Calculated properties

formula  case  method  remark  result
bond cleavage in Ta(NH3)Cl4* yielding Ta(NH2)Cl4* + H* on ε-TaN(10-11) terminated by N atoms  -  r²SCAN+rVV10//rev-vdW-DF2  this method puts whole depositions too far uphill; a bond is so stretched that an adsorbate may be little more than its pieces  surface reaction energy ΔE, each adsorbate in its own cell -1.14 eV
reaction Ir(EtCp)(cod)* → Ir(EtCp)* + cod* on Ir(111)  cod: 1,5-cyclooctadiene  harmonic transition-state theory on RPBE//rev-vdW-DF2  DFT didn't follow the whole path; the reactant is unbound in this method, so this means little  decadic logarithm of the forward rate coefficient in s⁻¹ at 200 °C -10.9; decadic logarithm of the forward rate coefficient in s⁻¹ at 300 °C -6.7; decadic logarithm of the forward rate coefficient in s⁻¹ at 400 °C -3.7
α-Al2O3  Ge_Al–V_O center, in its lowest form at each charge  r²SCAN  not checked against measurements  lowest eigenvalue of the elastic dipole tensor in charge state +1, with the Fermi level at the VBM (positive for lattice expansion) -4.3 eV; intermediate principal value of the force dipole tensor (elastic dipole, positive for dilation of the crystal) in the +1 charge state, EF at the valence band top 3.1 eV; maximum eigenvalue of the elastic dipole tensor Pij for q = +1 and EF = E_VBM (positive = expansive) 7.9 eV
pristine Ru(0001)  band of the bend of CH bonded to two C and Ru (mixed with the bend of NH bonded to C and Ru; C-C stretch of CH bonded to two C and Ru; the 4th highest in wavenumber of 7 such; 3 modes per cell) at the reacting site after the step aniline → NHPh* + H* (aniline dissociates at a bond to H), 1.0 nm² cell  r²SCAN+rVV10  such values missed their lab check in r2SCAN+rVV10; the product may have lower forms  intensity-weighted mean harmonic frequency 1126 cm^-1; harmonic wavenumber with deuterium substituted for hydrogen 834 cm^-1
InGaZnO4 in a low-density amorphous state at 5.24 g/cm³  Zn atom (neighbours O at 1.95, 2.03 and 2.09 Å; H at 1.53 Å; nearest metal Zn at 2.96 Å; 1.53 Å from the defect) at an O vacancy holding one H (charge -1; as H on metal; the missing O was bonded to 2 In and 1 Zn; nearest metals In at 1.6 Å, In at 1.8 Å, Zn at 2.2 Å, Zn at 2.6 Å and In at 3.4 Å)  LAK ΔSCF on r²SCAN geometries  not checked against measurements; a learned potential made the glass; metals trap two of the electrons, and in HSE06 such forms are almost never as stable as charge +1; without the cell's charged background, about 0.2 eV higher per unit of positive charge  core-electron binding energy shift ΔCEBE of Zn 2p from the Zn mean in the defect-free film 0.17 eV
gas-phase reaction [LaMe3]2 → 2 LaMe3  -  a collision-limit estimate on CCSD(T)//PBE0-D3(BJ)  not checked against measurements  log10 k∞ (s⁻¹), upper bound, 200 °C -6.2; log10 k∞ (s⁻¹), upper bound, 300 °C -1.9; log10 k∞ (s⁻¹), upper bound, 400 °C 1.2
the coincidence interface of Cu(111) with N-terminated WC-type TaN(0001)  matched at 4:3 surface cells, rotated by 30°, TaN strained by -0.6% and -0.6%  RPBE  the same calculation in r2SCAN missed its lab check; an idealized interface; the parted face is only metastable  work of adhesion 1.20 J m⁻²
hydroxylated monoclinic HfO2(-111) surface (2.3 terminal OH/nm², 2.3 bridging OH/nm²)  C atom (in C6H17HfN2; bonded to 3 H and C; one of 2 alike) of the adsorbed product of the step O-Hf(NEtMe)3* → O-HfH(NEtMe)2* + MeN=CHMe (earlier: Hf(NEtMe)4 binds at O-H and loses NEtMe as HNEtMe), coverage 0.76 per nm²  PBEsol ΔSCF on r²SCAN+rVV10 geometries  its lab check passed, but had no case like this; the product may have lower forms  C 1s XPS binding energy referred to the vacuum level of the surface before adsorption and calibrated to a single measured peak 289.97 eV